DFT results

At the DD-PBE0 on HSE06 geometries level, a substitutional silicon atom adjacent to a substitutional nitrogen atom in diamond-cubic germanium (space group Fd-3m, #227) (at the measured lattice, charge 0, spin 1/2, about Cs symmetry, nucleus: Si with 1 N at 1.80 Å and 3 Ge at 2.42 to 2.50 Å, part of the defect, 3.8 Å from the atom with the most spin) shows a net spin within the atom's Voronoi cell of 0.014 electrons.

According to r2SCAN on HSE06 geometries, tin on the gallium site adjacent to iron on the gallium site in hexagonal gallium nitride (charge +1, spin 5/2, about Cs symmetry, nucleus: Ga with 4 N at 1.92 to 1.97 Å, 3.23 Å from the atom with the most spin, mean of 2 alike) has a net spin within the atom's Voronoi cell of 0.011 electrons.

At the PBEsol on HSE06 geometries level, Ta on Zr's site next to a vacancy of O in monoclinic ZrO2 (space group P21/c) (charge 0, spin 1/2, on the O site with 4 Zr at a mean 2.21 Å, about C1 symmetry, nucleus: Zr with 6 O at 2.04 to 2.31 Å, 3.32 Å from the atom with the most spin) shows a net spin within the atom's Voronoi cell of 0.047 electrons.

According to HSE06, lanthanum on the hafnium site in ferroelectric orthorhombic hafnium oxide (charge +1, spin 1, about C1 symmetry, nucleus: La with 8 O at 2.28 to 3.03 Å, part of the defect, 4.7 Å from the atom with the most spin) (remark: a lower, rearranged state exists; the defect's images may have set the spin's place; the electron may be partly the host's own) has a net spin within the atom's Voronoi cell of 0.042 electrons, an integrated s spin density inside the atomic PAW sphere of 0.005 electrons, a p contribution to the site's PAW-sphere spin magnetisation of 0.028 electrons, a d-projected spin magnetization within the atom's PAW sphere of 0.006 electrons and a f-electron spin density integrated over the atomic PAW sphere of 0.007 electrons.

According to DD-PBE0 on HSE06 geometries, an oxygen vacancy adjacent to silicon on the aluminum site in theta-alumina (space group C2/m, #12) (charge 0, spin 1/2, on the Al site with 4 O at a mean 1.77 Å and the O site with 3 Al at a mean 1.79 Å, about C1 symmetry, nucleus: Si with 3 O at 1.70 to 1.75 Å and 1 Al at 2.45 Å, part of the defect, 3.27 Å from the atom with the most spin) has a net spin within the atom's Voronoi cell of 0.152 electrons.

At the r2SCAN on HSE06 geometries level, tungsten on the hafnium site in HZO (space group Pc, #7) (polar orthorhombic phase, Hf and Zr in alternate (001) planes, charge -1, spin 3/2, about C1 symmetry, nucleus: Zr with 7 O at 2.05 to 2.29 Å, 3.42 Å from the atom with the most spin) shows a net spin within the atom's Voronoi cell of 0.018 electrons.

According to DD-PBE0 on HSE06 geometries, gallium on the tin site adjacent to gallium on the tin site in rutile tin dioxide (space group P42/mnm, #136) (charge -1, spin 1/2, about Cs symmetry, nucleus: Sn with 6 O at 2.04 to 2.18 Å, 2.18 Å from the atom with the most spin) has a net spin within the atom's Voronoi cell of -0.006 electrons.

At the HSE06 level, interstitial rhodium in silicon-I (charge +1, spin 1, about Td symmetry, nucleus: Si with 4 Si at 2.35 Å, 5.93 Å from the atom with the most spin, mean of 12 alike) shows a net spin within the atom's Voronoi cell of 0.004 electrons and a p contribution to the site's PAW-sphere spin magnetisation of 0.002 electrons.

According to r2SCAN on HSE06 geometries, cadmium on the silicon site in 4H-silicon carbide (4H polytype, charge +1, spin 3/2, on the hexagonal site of Si, about C3v symmetry, nucleus: Si with 4 C at 1.86 to 1.89 Å, 1.86 Å from the atom with the most spin, mean of 6 alike) has a net spin within the atom's Voronoi cell of 0.006 electrons.

According to r2SCAN on HSE06 geometries, interstitial fluorine adjacent to molybdenum on the indium site in bixbyite indium oxide (space group Ia-3, #206) (charge +1, spin 1/2, on the In site with 6 O at a mean 2.19 Å, about C1 symmetry, nucleus: F with 1 Mo at 2.07 Å, 2 In at 2.21 to 2.37 Å and 2 O at 2.30 to 2.36 Å, part of the defect, 2.07 Å from the atom with the most spin) has a net spin within the atom's Voronoi cell of 0.020 electrons.

According to PBEsol on HSE06 geometries, interstitial vanadium in zinc blende SiGe (space group F-43m, #216) (an ordered alloy, charge 0, spin 1/2, about C3v symmetry, nucleus: V with 4 Si at 2.42 to 2.53 Å and 6 Ge at 2.78 to 2.85 Å, part of the defect and with the most spin) (remark: the ground state is unsure) has a net spin within the atom's Voronoi cell of 0.702 electrons.

According to r2SCAN on HSE06 geometries, magnesium on the gallium site adjacent to magnesium on the gallium site in zinc blende gallium phosphide (charge -1, spin 1/2, about C2v symmetry, nucleus: P with 4 Ga at 2.36 to 2.37 Å, 7.71 Å from the atom with the most spin, mean of 2 alike) (remark: probably depends on the cell's size) has a net spin within the atom's Voronoi cell of 0.025 electrons.